Calculated properties

We ran MACE-MPA-0 (machine-learned potential) on InBN₂ in #156 and found that its formation energy is 0.13 eV per atom.

We ran optB86b-vdW on PdPtSiGe in #7 (2/2 superlattice) (remark: doubtful: it includes the strain energy of another functional's geometry) and found that its formation energy is -0.52 eV per atom.

We ran DFT (PBE) on CuNiTi₂ in #129 and found that its formation energy is -0.23 eV per atom.

We ran PET-OMAD-S (machine-learned potential) on AlIn₃PNSb₂ in #25 (1/1 superlattice) and found that its formation energy is 0.00 eV per atom.

When cubic perovskite MgAgF3 in Pm-3m is calculated with PET-MAD-S 1.6+D3(BJ) (machine-learned potential), the formation energy is -2.79 eV per atom.

We ran MACE-MPA-0 (machine-learned potential) on HgGeN2 in P3m1 and found that its formation energy is 0.60 eV per atom.

We ran PET-OMat-S (machine-learned potential) on ZrTiGe2 in Pmn21 and found that its formation energy is -0.69 eV per atom.

We ran vdW-DF2 on NiPdPtMn in #47 (remark: doubtful: it includes the strain energy of another functional's geometry) and found that its formation energy is -0.12 eV per atom.

When Zr₂Hf₂H₇O in #6 (2/2 superlattice) is calculated with SevenNet-l3i5 (machine-learned potential), the formation energy is -0.76 eV per atom.

When CoFeB₂ in #38 is calculated with DFT (PBEsol), the formation energy is -0.45 eV per atom.

When an atomically thin sheet of WSTe is calculated with DFT (LDA), the formation energy is -0.39 eV per atom.

We ran DFT (r2SCAN) on Th2SiGeTe2 in P4/mmm (1 + 1 superlattice) and found that its formation energy is -1.08 eV per atom.

When ordered Mo₀.₅W₀.₅N in #164 (1/1 superlattice) is calculated with PET-OMat-S (machine-learned potential), the formation energy is -0.38 eV per atom.

When In₂ScYN₄ in #8 is calculated with DFT (PBE), the formation energy is -0.73 eV per atom.

When Pd2BiSn in P-6m2 is calculated with PET-OMAD-S (machine-learned potential), the formation energy is -0.42 eV per atom.

When PdCoSbAs in #25 is calculated with DFT (r2SCAN), the formation energy is -0.20 eV per atom.